DFT results

vacancy-compensated Dy-doped Pca2₁ HfO2, Dy on 18.8% of cation sites and vacancies on 4.69% of O sites, zero external stress, one Hf26Dy6O61 SQS supercell, one domain, index 1 for the long axis and 3 for the polar axis, pointing along P relative to fluorite / r2SCAN+rVV10 (remark: not checked against measurements; the polar phase is strongly distorted) / stiffness tensor element c44 77 GPa / stiffness tensor element c55 65 GPa / stiffness tensor element c66 84 GPa